{"formula": "Al₂Ga₂SiO₈", "sg": "C2/m", "xc": "r2SCAN", "hole mass (harmonic mean over directions) [m_e]": 3.509, "highest zone-centre vibration of the computed cell [cm⁻¹]": 890.6, "energy of mixing from Al4SiO8 and Ga4SiO8 in the C2/m structure [meV/atom]": -8.952}